GGA-PBEsol predicts that Na2YSe2F (Cmmm) has a bulk modulus K of 48 GPa.